Calculated properties

| compound | symmetry | case | functional | remark | result |
|---|---|---|---|---|---|
| heavily doped InGaZnO4 (R3m) in which 3.1×10²¹ hafnium atoms per cm³ replace 25% of the zinc atoms | - | periodically doped crystal, Ga and Zn segregated by layer, neutral dopants, cell held at the pristine r2SCAN size and shape, no spin-orbit interaction | HSE06 on r2SCAN geometries | not checked against measurements | band velocity relative to the undoped band's (corrected for the array's band folding, at the Fermi surface) 1.05; spectral weight kept by the unfolded band (at the Fermi surface) 93 %; share of the band on Hf (at the Fermi surface) 2.5 %; share of the band on the replaced atom before doping (at the Fermi surface) 2.0 % |
| H-covered Si(001)-2×1 | - | reaction Si2H6(g) + H* → SiH3* + SiH4(g) (exchange with a surface group; the two bonds swap partners) at a surface Ge atom next to Ge, 2.36 nm² cell | transition-state theory on ωB97M-V//r2SCAN+rVV10 with a CCSD(T) cluster correction | not checked against measurements | log10 of the rate constant of crossing the barrier in s⁻¹ (from the adsorbed state, 800 °C) 1.4; log10 of the rate constant of crossing the barrier in s⁻¹ (from the adsorbed state, 1000 °C) 3.3 |
| gas-phase dissociative electron attachment e⁻ + Nb(vinyl)Cl4 → NbCl4⁻ + C2H3 | - | - | ωB97M-V//ωB97X-D3(BJ) | not checked against measurements | thermochemical threshold energy at 0 K -0.79 eV |
| bare ruthenium(0001) | - | reaction HfCl4 → HfCl3* + Cl* at a full inhibitor layer of methanethiol (bound by MeSH → CH3S* + ½ H2; 6.3 per nm²), less one molecule per cell,, A = 1.57 nm², P = 10 Pa | transition-state theory on rev-vdW-DF2//r2SCAN+rVV10 | not checked against measurements; an unconfirmed saddle; the inhibitors move aside, over an unknown barrier; with estimated vibrations | Arrhenius activation energy of the reaction from the adsorbed state (250 °C) 0.27 eV; log10 of the rate constant of the reaction from the adsorbed state in s⁻¹ (250 °C) 10.5; log10 of the reverse rate constant in s⁻¹ (250 °C) 10.8; log10 of the forward rate per site in s⁻¹, ignoring the reverse reaction (250 °C) 4.1 |
| isolated neutral Mg–Nb diatomic system | - | lowest-energy state found, zero impact parameter, as a function of c.m. collision energy | scalar-relativistic Hartree-Fock | not checked against measurements | distance of closest approach (at 1000 eV) 0.500 Å; distance of closest approach (at 3000 eV) 0.3279 Å |
| bare TiN (100) substrate | - | surface Ti atom (bonded to 5 N, and to N of the adsorbate; 0.1 Å below the adsorbate-free surface's top heavy atom) beside intact adsorbed trimethyl(pyrrolidino)silane, coverage = 0.86/nm2 | PBEsol ΔSCF on r2SCAN+rVV10 geometries | its lab check passed, but had no case like this | core-level Ti 2p3/2 binding-energy shift (relative to the substrate's own line) 0.15 eV |
| aqueous cleavage of the Si-O bond of SiF3-OB(OH)3⁻ (a cluster model of borosilicate glass) by water | - | 3 additional explicit water molecules, pure water, associative mechanism | ωB97M-V/SMD//B3LYP-D4 | this method missed its lab check | electronic energy of the reactant complex relative to the separated reactants -39.0 kJ/mol; electronic energy of the first transition state relative to the separated reactants (Si-O forms) -33.8 kJ/mol; electronic energy of the first intermediate relative to the separated reactants (adduct) -40.0 kJ/mol; electronic energy of the second transition state relative to the separated reactants (H transfer) -30.3 kJ/mol; electronic energy of the second intermediate relative to the separated reactants (adduct) -66.4 kJ/mol; electronic energy of the third transition state relative to the separated reactants (H transfer) -35.8 kJ/mol |
| wurtzite GaN | P6_3mc | Zn incorporated on the Ga sublattice (ZnGa), charge 0, spin 1/2, about Cs symmetry, nucleus: N with 3 Ga at 1.91 to 1.93 Å and 1 Zn at 1.99 Å, 3.32 Å from the atom with the most spin, mean of 2 alike | DFT-HSE06 | - | isotropic ¹⁴N hyperfine coupling a 2.20 MHz; axial ¹⁴N hyperfine coupling b (A∥ = a + 2b) 3.28 MHz; quadrupole coupling eQVzz/h of ¹⁴N -0.79 MHz; field-gradient asymmetry η 0.78; net spin on the atom (in its Voronoi cell) 0.060 electrons; net s spin on the atom (in its PAW sphere) 0.002 electrons |
| L12 Rh3Sc | - | - | DFT-r2SCAN | not checked against measurements | share of the projected density of states at the Fermi level (Sc s orbitals) 7 %; share of the projected density of states at the Fermi level (Sc d orbitals) 12 %; share of the projected density of states at the Fermi level (Rh s orbitals) 5 %; share of the projected density of states at the Fermi level (Rh p orbitals) 4 %; share of the projected density of states at the Fermi level (Rh d orbitals) 71 % |
| SiI2N(CH3)2* → N(CH3)2* + SiI2* on TiSi2(021) (C49, Si-term., a < c < b) | - | - | RPBE//rev-vdW-DF2 | not checked against measurements; an adsorbate has partly split | reaction energy (each species adsorbed separately) -0.34 eV |
| gas-phase bond fission of MoCl4I yielding MoCl3I + Cl | - | - | B2GP-PLYP-D3(BJ)//ωB97X-D3(BJ) | not checked against measurements | bond dissociation energy at 0 K 2.10 eV |
| the reaction WOCl2* → WCl2* + O* on W(110) | - | - | RPBE//rev-vdW-DF2 | no saddle, as the path falls straight to the products | energy of the proposed path's top above the adsorbed reactant 0.48 eV |
| amorphous SiO2 slab bearing 4.1 OH per square nanometer of surface | - | band of the bend of OH bonded to Si (mixed with the Si-O stretch of OH bonded to Si; the higher in wavenumber of 2 such; 2 modes per cell) at the reacting site before the step O-H* + O-MoCl4* → (O)2MoCl3* + HCl (earlier: MoCl5 binds at O-H and loses Cl as HCl), 1.5 nm² per periodic cell | DFT-PBEsol | not checked against measurements; one small patch, and a learned potential made the glass | infrared intensity (per cell, field normal to the surface) 22 km/mol |
| bixbyite In2O3 | - | Zn incorporated on the In sublattice (ZnIn), charge +1, spin 1, on the In site with 6 O at a mean 2.19 Å, about C2 symmetry, nucleus: Zn with 4 O at 1.97 to 2.11 Å, part of the defect, 2.6 Å from the atom with the most spin | DFT-HSE06 | a lower, rearranged state exists | quadrupole coupling eQVzz/h of ⁶⁷Zn -9.40 MHz; field-gradient asymmetry η 0.40; net spin on the atom (in its Voronoi cell) 0.005 electrons; net s spin on the atom (in its PAW sphere) -0.010 electrons; net p spin on the atom (in its PAW sphere) -0.010 electrons; net d spin on the atom (in its PAW sphere) 0.027 electrons |
| polar dissociation of an isolated SnH3(SiH3) molecule to SnH3⁻ and SiH3⁺ by electron impact | - | - | CCSD(T)//ωB97X-D3(BJ) | not checked against measurements | thermochemical threshold energy at 0 K 9.04 eV |
| amorphous ternary oxide containing gallium and zinc in a mole ratio of 5 to 1 | - | O atom (bonded to 2 Ga and 1 Zn; 3.11 Å from the defect) at interstitial H (charge -1; as H on metal; nearest metals Zn at 1.7 Å, Ga at 1.7 Å, Zn at 3.1 Å, Ga at 3.2 Å and Zn at 3.2 Å) | HSE06 on r2SCAN geometries | such values missed their lab check; a learned potential made the glass; usually not the lowest form at this charge; includes a lasting rearrangement of the glass | quadrupole coupling C_Q of ¹⁷O 4.94 MHz |